Mo2C (Pbcn), Ta migration by the vacancy mechanism, on Mo's site, paired with a vacancy of Mo, axes a < c < b, rich limits set by the pure elements or spontaneous vacancies, ignoring other compounds by RPBE on r2SCAN geometries (remark: the same calculation in r2SCAN missed its lab check; diffusion in real samples may be far faster) → activation energy of diffusion with equilibrium vacancies, Mo-rich 5.04 eV, activation energy of diffusion with equilibrium vacancies, C-rich 4.76 eV
cubic Cu (Fm-3m), Rh diffusing by the vacancy mechanism, on Cu's site, paired with a vacancy of Cu by PBEsol on r2SCAN geometries (remark: the same calculation in r2SCAN missed its lab check on differences between solutes) → activation energy of diffusion with equilibrium vacancies 2.55 eV, extrinsic diffusion activation energy (fixed vacancy concentration) 1.30 eV
trigonal Nb₂N (P-31m), Zr diffusing by the vacancy mechanism, on Nb's site, paired with a vacancy of Nb, rich limits set by the pure elements or spontaneous vacancies, ignoring other compounds by r2SCAN (remark: this method missed its lab check; diffusion in real samples may be far faster) → activation energy of diffusion with equilibrium vacancies, Nb-rich 6.03 eV, activation energy of diffusion with equilibrium vacancies, N-rich 4.46 eV
Zr (P63/mmc), Ge migration by the vacancy mechanism, on Zr's site, paired with a vacancy of Zr by optB86b-vdW on r2SCAN geometries (remark: the same calculation in r2SCAN missed its lab check on differences between solutes) → activation energy of diffusion with equilibrium vacancies 3.04 eV, extrinsic diffusion activation energy (fixed vacancy concentration) 0.87 eV
orthorhombic TiSi₂ (Fddd), Ir diffusing by the vacancy mechanism, starting from Ir on Si's site and a vacancy of Si, whose lowest pair has Ir moved to Ti's site, axes a < b < c, rich limits set by the pure elements or spontaneous vacancies, ignoring other compounds by r2SCAN (remark: this method missed its lab check; diffusion in real samples may be far faster) → activation energy of diffusion with equilibrium vacancies, Ti-rich 1.70 eV, activation energy of diffusion with equilibrium vacancies, Si-rich 2.50 eV
Ni2Si (Pnma), Ca migration by the vacancy mechanism, on Ni's site, paired with a vacancy of Ni, axes b < a < c, rich limits set by the pure elements or spontaneous vacancies, ignoring other compounds by RPBE on r2SCAN geometries (remark: the same calculation in r2SCAN missed its lab check; an upper bound; diffusion in real samples may be far faster) → activation energy of diffusion with equilibrium vacancies, Ni-rich 2.17 eV, activation energy of diffusion with equilibrium vacancies, Si-rich 1.40 eV
tetragonal NbAl₃ (I4/mmm), Ag diffusing by the vacancy mechanism, on Al's site, paired with a vacancy of Al, rich limits set by the pure elements or spontaneous vacancies, ignoring other compounds by PBEsol on r2SCAN geometries (remark: the same calculation in r2SCAN missed its lab check; diffusion in real samples may be far faster) → activation energy of diffusion with equilibrium vacancies, Nb-rich 3.37 eV, activation energy of diffusion with equilibrium vacancies, Al-rich 3.94 eV
hexagonal V₂AlC (P6₃/mmc), Sb diffusing by the vacancy mechanism, on Al's site, paired with a vacancy of Al by r2SCAN (remark: this method missed its lab check; diffusion in real samples may be far faster) → Ea for diffusion, equilibrium cv, vs. bulk Al 3.30 eV
Ta2N (P-31m), Sb migration by the vacancy mechanism, on Ta's site, paired with a vacancy of Ta, rich limits set by the pure elements or spontaneous vacancies, ignoring other compounds by r2SCAN (remark: this method missed its lab check; diffusion in real samples may be far faster) → activation energy of diffusion with equilibrium vacancies, Ta-rich 5.41 eV, activation energy of diffusion with equilibrium vacancies, N-rich 3.86 eV
cubic PtAl₂ (Fm-3m), Y diffusing by the vacancy mechanism, on Al's site, paired with a vacancy of Al, rich limits set by the pure elements or spontaneous vacancies, ignoring other compounds by optB86b-vdW on r2SCAN geometries (remark: the same calculation in r2SCAN missed its lab check; may not be converged with the cell's size; diffusion in real samples may be far faster) → activation energy of diffusion with equilibrium vacancies, Pt-rich 1.38 eV, activation energy of diffusion with equilibrium vacancies, Al-rich 2.71 eV
trigonal Ni₂Al₃ (P-3m1), Ag diffusing by the vacancy mechanism, on Ni's site, paired with a vacancy of Ni, rich limits set by the pure elements or spontaneous vacancies, ignoring other compounds by RPBE on r2SCAN geometries (remark: the same calculation in r2SCAN missed its lab check; the whole cell distorts, so it may depend on the cell's size; an upper bound; diffusion in real samples may be far faster) → activation energy of diffusion with equilibrium vacancies, Ni-rich 4.33 eV, activation energy of diffusion with equilibrium vacancies, Al-rich 2.84 eV
Nb4N3 (I4/mmm), In migration by the vacancy mechanism, on Nb's site, paired with a vacancy of Nb, rich limits set by the pure elements or spontaneous vacancies, ignoring other compounds by RPBE on r2SCAN geometries (remark: the same calculation in r2SCAN missed its lab check; diffusion in real samples may be far faster) → activation energy of diffusion with equilibrium vacancies, Nb-rich 4.44 eV, activation energy of diffusion with equilibrium vacancies, N-rich 3.07 eV